Computed values

HSE06 run on interstitial H near the HfO2/InAs(001) interface, the InAs being In-terminated, 1.8 Å into the InAs from interface 1, the upper cation-terminated (001) face of InAs against HfO2, bonded to 1 O at charge +1, bonded to 1 In at charge -1 (remark: one site in one model; one charge is only metastable; its depth differs with its charge; this method missed its lab check) finished: E(+1/0) − EV, with EV of InAs = 2.33 eV, conduction band minimum of InAs minus the (+1/0) charge transition level = -2.09 eV, +1/0 trap level above the valence band edge of amorphous HfO2 = 4.81 eV, separation between the amorphous HfO2 conduction-band edge and the +1/0 trap level, EC − Et = 0.74 eV, E(+1/-1) − EV, with EV of InAs = 1.35 eV, conduction band minimum of InAs minus the (+1/-1) charge transition level = -1.11 eV